{"formula": "elementary step SiH₃CH₃* → SiH₂CH₃* + H* on the F-precovered (7.6 per nm²) Si-terminated PtSi(011) surface, axes b < a < c", "case": "surface cell area 1.58 nm²", "xc": "optB88-vdW//rev-vdW-DF2", "remark": "not checked against measurements; the surface itself rearranges; the layer rearranges into a lower form than its reference; it may split as it lands; an adsorbed state may be short-lived; the layer has a lower arrangement that the search missed; may include a further rebuilding of the surface", "ΔE_rxn (species adsorbed separately) [eV]": 0.01}
{"formula": "cyclo[CCHCHCHCHCH]* → CHCHCHCHCHC* on Co(0001)", "xc": "RPBE//rev-vdW-DF2", "remark": "not checked against measurements", "ΔE_rxn (species adsorbed separately) [eV]": 0.10}
{"formula": "reaction Ir(MeCp)* + O* → Ir* + cyclo[C(CH3)CH(O)CHCHCH]* on Ir(100)", "xc": "r²SCAN+rVV10//rev-vdW-DF2", "remark": "this method puts whole depositions too far uphill", "ΔE_rxn (species adsorbed separately) [eV]": 0.69}
{"formula": "β-Si₃N₄(0001) surface with 6.0 F atoms and 6.0 NH groups per nm²", "case": "etch step (*N)2SiF2 + CH3F(g) → (*N)SiF3 + *N(CH3) (CH3F breaking the Si-N back bond; once the site has reacted with 1 HF; the site also has a dative bond to *NH2), 1.50 nm² surface cell", "xc": "HSE06-D3(BJ)//r²SCAN+rVV10", "remark": "not checked against measurements; other bonds change too", "reaction energy from separated reactants to product at the most favorable site found [eV]": -0.06}
{"formula": "the reaction CH3CH2I* → C2H5* + I* on Ru(0001) precovered with 11.8 F per nm²", "case": "1.02 nm² cell", "xc": "RPBE//rev-vdW-DF2", "remark": "not checked against measurements; the layer rearranges into a higher form than its reference, and a lower one may exist", "ΔE_rxn (species adsorbed separately) [eV]": 1.08}
{"formula": "hydroxylated (110) face of rutile SnO₂ with 4.7 terminal OH and 4.7 bridging OH per nm²", "case": "reaction O-H* + Hf(NMe2)4 → O-Hf(NMe2)3* + HNMe2 (first ligand exchange), 1.29 nm² surface cell", "xc": "RPBE//r²SCAN+rVV10", "remark": "not checked against measurements; sensitive to the slab's thickness", "product-complex energy relative to the separated reactants (products adsorbed, not yet desorbed) [eV]": 0.04}
{"formula": "GaAs(110), with one OH on each top Ga and one H on each top As", "case": "etch step *Ga + *AsH + HCl(g) + H2O(g) → *Ga-Cl + *AsH-H + H2O(g) (HCl splitting its H-Cl bond over Ga and AsH, with H2O as the proton's relay), 1.35 nm² cell", "xc": "HSE06-D3(BJ)//r²SCAN+rVV10", "remark": "not checked against measurements; other bonds change too; the surface is metastable, as it has a lower form", "energy of reaction at the most favorable site found, from isolated reactants to desorbed products [eV]": -0.11}
{"formula": "decomposition of surface-bound SiH₄ to surface-bound SiH₃ and H on Rh(111) with 11.9 coadsorbed F atoms per nm²", "case": "surface cell area 1.01 nm²", "xc": "RPBE//rev-vdW-DF2", "remark": "not checked against measurements; it may split as it lands; an adsorbed state may be short-lived", "ΔE_rxn (species adsorbed separately) [eV]": 0.95}